r²SCAN+rVV10 with HSE06 band edges predicts that F on Se's site in W3Se4S2 [P-6m2] (site 2g at 0 0 0.4) (remark: further charges may be stable; The perfect crystal gains by a distortion that a defect or a carrier set off in another calculation, so it is probably unstable at 0 K, and these numbers are for the undistorted form) has a N$_{unpaired}$ (q = +1) of 0.00 and a N$_{unpaired}$ (q = 0) of 1.

r²SCAN with HSE06 band edges gives an In antisite on the Mo site ($\mathrm{In_{Mo}}$) in In$_{6}$MoO$_{12}$ [R-3, #148] (remark: further charges may be stable) a N$_{unpaired}$ (q = 0) of 1, a N$_{unpaired}$ (q = -2) of 1 and a N$_{unpaired}$ (q = -3) of 0.00.

r²SCAN+rVV10 with HSE06 band edges predicts that Eu on Sb's site in InSbS3 [Pnma] has a N$_{unpaired}$ (q = 0) of 6 and a N$_{unpaired}$ (q = -1) of 7.

r²SCAN+rVV10 with HSE06 band edges gives F vacancy in PtOF2 [Pca21] (site 4a at 0.15 0.38 0.12) (remark: further charges may be stable) a N$_{unpaired}$ (q = 0) of 1.

r²SCAN+rVV10 with HSE06 band edges predicts that a Cr dopant on a Hf site ($\mathrm{Cr_{Hf}}$) in Ba$_{2}$HfS$_{2}$Se$_{2}$ [I4/mmm, #139] (remark: further charges may be stable) has a N$_{unpaired}$ (q = 0) of 2 and a N$_{unpaired}$ (q = -1) of 3.

r²SCAN+rVV10 with HSE06 band edges predicts that a Cu antisite on the Ga site ($\mathrm{Cu_{Ga}}$) in CuGaLa$_{2}$Se$_{5}$ [Cmc2$_{1}$, #36] (remark: further charges may be stable) has a N$_{unpaired}$ (q = -1) of 1 and a N$_{unpaired}$ (q = -2) of 0.00.

r²SCAN with HSE06 band edges gives the Cu vacancy ($\mathrm{V_{Cu}}$) in Ba$_{2}$Cd$_{2}$Cu$_{2}$S$_{5}$ [C2/m, #12] (remark: further charges may be stable) a N$_{unpaired}$ (q = 0) of 1 and a N$_{unpaired}$ (q = -1) of 0.00.

r²SCAN with HSE06 band edges predicts that As vacancy in BeZnGe2As4 [I-42m] (remark: further charges may be stable) has a N$_{unpaired}$ (q = 0) of 1.

r²SCAN with HSE06 band edges predicts that a Cl dopant on an O site ($\mathrm{Cl_{O}}$) in Bi$_{2}$O$_{5}$Sr$_{2}$ [P2$_{1}$/m, #11] (site 4f at 0.19 0.51 0.93) has a N$_{unpaired}$ (q = +1) of 0.00, a N$_{unpaired}$ (q = 0) of 1 and a N$_{unpaired}$ (q = -1) of 0.00.

r²SCAN+rVV10 with HSE06 band edges predicts that the La vacancy ($\mathrm{V_{La}}$) in Au$_{3}$Bi$_{4}$La$_{3}$ [I-43d, #220] has a N$_{unpaired}$ (q = 0) of 1, a N$_{unpaired}$ (q = -1) of 0.00, a N$_{unpaired}$ (q = -2) of 1 and a N$_{unpaired}$ (q = -3) of 0.00.

r²SCAN with HSE06 band edges predicts that a S dopant on an O site ($\mathrm{S_{O}}$) in orthorhombic As$_{2}$O$_{5}$ (site 4a at 0.21 0.22 0.25) has a N$_{unpaired}$ (q = +1) of 1 and a N$_{unpaired}$ (q = 0) of 0.00.

r²SCAN+rVV10 with HSE06 band edges gives C on O's site in CuAsO4 [C2/m] (site 4i at 0.44 0 0.14) (remark: further charges may be stable) a N$_{unpaired}$ (q = +2) of 2, a N$_{unpaired}$ (q = +1) of 1 and a N$_{unpaired}$ (q = 0) of 0.00.

r²SCAN with HSE06 band edges gives the Sr vacancy ($\mathrm{V_{Sr}}$) in InLaO$_{4}$Sr [Pca2$_{1}$, #29] a N$_{unpaired}$ (q = -1) of 1 and a N$_{unpaired}$ (q = -2) of 0.00.

r²SCAN with HSE06 band edges predicts that a Si dopant on a vanadium site ($\mathrm{Si_{V}}$) in BaH$_{2}$O$_{10}$V$_{2}$Zn$_{3}$ [R-3m, #166] (remark: further charges may be stable; By its imaginary polar vibration the perfect crystal would distort at 0 K, and these numbers are for the undistorted form) has a N$_{unpaired}$ (q = 0) of 1 and a N$_{unpaired}$ (q = -1) of 0.00.

r²SCAN with HSE06 band edges gives Cl on Se's site in RhPSe [P213] (remark: further charges may be stable) a N$_{unpaired}$ (q = +1) of 0.00 and a N$_{unpaired}$ (q = 0) of 1.

r²SCAN with HSE06 band edges gives a Se dopant on a P site ($\mathrm{Se_{P}}$) in P$_{14}$SnZn [Pnma, #62] (site 8d at 0.14 0.05 0.12) a N$_{unpaired}$ (q = +1) of 0.00, a N$_{unpaired}$ (q = 0) of 1 and a N$_{unpaired}$ (q = -1) of 0.00.

r²SCAN with HSE06 band edges predicts that a C dopant on a N site ($\mathrm{C_{N}}$) in w-BN has a N$_{unpaired}$ (q = 0) of 1 and a N$_{unpaired}$ (q = -1) of 0.00.

r²SCAN with HSE06 band edges predicts that F on O's site in CaBi2O4 [C2/m] (site 4i at 0.37 0 0.04) (remark: further charges may be stable) has a N$_{unpaired}$ (q = +1) of 0.00 and a N$_{unpaired}$ (q = 0) of 1.

r²SCAN with HSE06 band edges gives a Sb dopant on a Sn site ($\mathrm{Sb_{Sn}}$) in stannite Ag$_{2}$S$_{4}$SnZn a N$_{unpaired}$ (q = +1) of 0.00, a N$_{unpaired}$ (q = 0) of 1 and a N$_{unpaired}$ (q = -1) of 0.00.

r²SCAN with HSE06 band edges gives Al on Ge's site in TiGeO4 [P21/c] a N$_{unpaired}$ (q = +1) of 0.00, a N$_{unpaired}$ (q = 0) of 1 and a N$_{unpaired}$ (q = -1) of 0.00.

r²SCAN with HSE06 band edges predicts that a Cl dopant on an O site ($\mathrm{Cl_{O}}$) in barite (BaO$_{4}$S) (site 4c at 0.19 0.25 0.55) has a N$_{unpaired}$ (q = +1) of 0.00, a N$_{unpaired}$ (q = 0) of 1 and a N$_{unpaired}$ (q = -1) of 0.00.

r²SCAN with HSE06 band edges gives the O vacancy ($\mathrm{V_{O}}$) in B$_{3}$HoLi$_{6}$O$_{9}$ [P2$_{1}$/c, #14] (site 4e at 0.41 0.55 0.32) a N$_{unpaired}$ (q = +2) of 0.00, a N$_{unpaired}$ (q = +1) of 1, a N$_{unpaired}$ (q = 0) of 0.00, a N$_{unpaired}$ (q = -1) of 1 and a N$_{unpaired}$ (q = -2) of 0.00.

r²SCAN+rVV10 with HSE06 band edges predicts that the Mg vacancy ($\mathrm{V_{Mg}}$) in ordered Mg$_{0.5}$Cd$_{0.5}$Te [Cm, #8] (site 2a at 0.25 0 0.75) (remark: further charges may be stable) has a N$_{unpaired}$ (q = +2) of 0.00, a N$_{unpaired}$ (q = -1) of 1 and a N$_{unpaired}$ (q = -2) of 0.00.

r²SCAN with HSE06 band edges gives a N dopant on an O site ($\mathrm{N_{O}}$) in O$_{2}$Sr [C2/c, #15] a N$_{unpaired}$ (q = +1) of 0.00, a N$_{unpaired}$ (q = 0) of 1 and a N$_{unpaired}$ (q = -1) of 0.00.

r²SCAN with HSE06 band edges predicts that a Ti dopant on a Ta site ($\mathrm{Ti_{Ta}}$) in ferroelectric LiO$_{3}$Ta [R3c, #161] has a N$_{unpaired}$ (q = +3) of 0.00, a N$_{unpaired}$ (q = +2) of 1, a N$_{unpaired}$ (q = +1) of 0.00, a N$_{unpaired}$ (q = -1) of 0.00 and a N$_{unpaired}$ (q = -2) of 1.

r²SCAN with HSE06 band edges predicts that a Nb dopant on a Si site ($\mathrm{Nb_{Si}}$) in O$_{7}$P$_{2}$Si [P6$_{3}$/m, #176] (remark: further charges may be stable) has a N$_{unpaired}$ (q = +1) of 0.00, a N$_{unpaired}$ (q = 0) of 1 and a N$_{unpaired}$ (q = -1) of 2.

r²SCAN with HSE06 band edges gives a Fe dopant on a Sn site ($\mathrm{Fe_{Sn}}$) in MgO$_{5}$Sn$_{2}$ [Cmcm, #63] (remark: further charges may be stable) a N$_{unpaired}$ (q = +1) of 3, a N$_{unpaired}$ (q = 0) of 4 and a N$_{unpaired}$ (q = -1) of 5.

r²SCAN with HSE06 band edges predicts that an O self-interstitial ($\mathrm{O_{i}}$) in HfO$_{8}$W$_{2}$ [P2$_{1}$3, #198] has a N$_{unpaired}$ (q = +2) of 2, a N$_{unpaired}$ (q = +1) of 1, a N$_{unpaired}$ (q = 0) of 0.00 and a N$_{unpaired}$ (q = -2) of 0.00.

r²SCAN with HSE06 band edges predicts that Ba vacancy in Ba(N3)2 [P21/m] (remark: further charges may be stable) has a N$_{unpaired}$ (q = 0) of 0.00, a N$_{unpaired}$ (q = -1) of 1 and a N$_{unpaired}$ (q = -2) of 0.00.

r²SCAN+rVV10 with HSE06 band edges predicts that the N vacancy ($\mathrm{V_{N}}$) in BiCa$_{2}$NSr [P4/mmm, #123] (remark: further charges may be stable) has a N$_{unpaired}$ (q = +2) of 1 and a N$_{unpaired}$ (q = +1) of 0.00.

r²SCAN+rVV10 with HSE06 band edges predicts that the S vacancy ($\mathrm{V_{S}}$) in S$_{2}$Sn [R-3m, #166] (site 6c at 0 0 0.14) (remark: further charges may be stable) has a N$_{unpaired}$ (q = +2) of 0.00, a N$_{unpaired}$ (q = +1) of 1 and a N$_{unpaired}$ (q = 0) of 0.00.

r²SCAN with HSE06 band edges gives the Pd vacancy ($\mathrm{V_{Pd}}$) in Li$_{2}$O$_{2}$Pd [Immm, #71] (remark: further charges may be stable) a N$_{unpaired}$ (q = 0) of 0.00, a N$_{unpaired}$ (q = -1) of 1 and a N$_{unpaired}$ (q = -2) of 0.00.